orthorhombic CoLaO3 (space group Pnma), (001) face, thickness t = 8.1 Å | HSE | ionization potential: 6.7 eV
monoclinic SnCd3K2P4 (space group Cm), (010) face, thickness t = 4.3 Å | HSE | calculated band-gap energy: 1.5 eV
tetragonal VNbO5 (space group P4/nmm) | optPBE-vdW | harmonic average of the effective mass of holes over crystal directions: 2.151 m_0
monoclinic SnTe5 (space group P2/m), (100) face, thickness t = 5.5 Å | optB86b-vdW (remark: doubtful: it includes the strain energy of another functional's geometry) | surface energy γ: 0.4 J/m2
trigonal Sn2Ti2SSe7 (space group P3m1) | vdW-DF2 | calculated energy of the lowest unoccupied state relative to the highest occupied state: 0.000 eV
La2Pd6B (space group R-3m), (0001) surface, 15.4 Å film | r2SCAN+SOC (remark: doubtful: it includes the strain energy of another functional's geometry) | surface energy γ: 0.9 J/m2
Ti4Cu9Ag3 (space group Pm-3m) | r²SCAN | volumetric mass density: 8.244 g/cm^3 | avg. NN distance rNN: 2.567 Å | cell length a: 6.027 Å | average distance between Cu and its 8 nearest neighbours: 2.601 Å | average distance between Ag and its 8 nearest neighbours: 2.640 Å
trigonal V2MnBaK2O8 (space group P-3m1), neutral v(V), periodic cell with 28 atoms | r2SCAN+rVV10 | total magnetic moment per cell: 5 μB
orthorhombic CoIr3Si2 (space group Pmc21), (110) face, thickness t = 10.4 Å | GGA-PBEsol | mean density of states in a window of roughly ±0.2 eV centred on EF: 0.754 states/eV per atom | near-EF spin polarization: -9.57 % | maximum local spin moment: 1.095 μB
rhombohedral NiLaO3 (space group R-3c), Hf(Ni), with 12.5% hafnium | r²SCAN | cell length a: 5.481 Å | lattice parameter c: 13.23 Å | average nearest-neighbor distance at the 6-coordinate dopant site: 2.036 Å | atomic volume change ΔΩ/Ω0: 3.233 %
tetragonal AlPdPt2 (space group P4/mbm), Zn(Al), on 1 of 8 sublattice sites | r²SCAN | energy of substitution: 1.3 eV
tetragonal Co5Mn (space group P4/mmm), (110) face, thickness t = 6.9 Å | HSE03 | near-EF spin polarization: -14.77 % | maximum local spin moment: 4.165 μB
trigonal Co8WNbTa2 (space group P3m1), neutral V(Ta) (next to 12 Co, 3 Ta and 1 W), 36-atom host supercell, chemical potentials taken from the elemental phases | r2SCAN+rVV10 (remark: doubtful: it includes the strain energy of another functional's geometry) | energy of formation: 2.8 eV
trigonal RhRu2 (space group P-3m1), (10-10) face, thickness t = 9.3 Å | HSE (remark: doubtful: it includes the strain energy of another functional's geometry) | surface energy γ: 3.0 J/m2
tetragonal GaTlSe2 (space group I4/mcm), (100) face, thickness t = 11.9 Å | MS1 | ionization potential: 5.9 eV
tetragonal Al2GaInP4 (space group I-4), neutral V(P), periodic cell with 32 atoms | HSE (remark: doubtful: the run may have ended in a false, metastable or unconverged electronic or spin state) | calculated widest gap in the density of states around EF: 1.103 eV | total magnetic moment per cell: 0.000 μB | maximum local spin moment: 0.000 μB